Simulation summary

At the r²SCAN+rVV10 level, Cu<sub>3</sub>BeTe<sub>4</sub> (I-42m) shows a net spin moment of 0.0 Bohr magnetons per atom.
According to HSE06, ordered In<sub>0.25</sub>Al<sub>0.75</sub>N (P6<sub>3</sub>mc) has a net spin moment of 0.0 Bohr magnetons per atom.
According to r2SCAN, LiCa<sub>3</sub>C<sub>20</sub> (Pmmm) has a net spin moment of 0.0 Bohr magnetons per atom.
At the r2SCAN level, Nb<sub>4</sub>V<sub>2</sub>B<sub>6</sub>C<sub>3</sub> (C2/m) shows a net spin moment of 0.0 Bohr magnetons per atom.